[rev-vdW-DF2] SnGeSe₂ (space group Pmn2₁, orthorhombic): a = 4.032 Å, b-axis length = 11.30 Å, c lattice constant = 4.464 Å
[PBEsol] Ag₆SiSb (space group Pmm2, orthorhombic): a = 4.627 Å, b-axis length = 5.921 Å, c lattice constant = 5.079 Å, mass density = 9.512 g/cm³, nearest-neighbor distance averaged over all atoms = 2.840 Å, mean bond length at the Si site for 12-fold coordination = 2.879 Å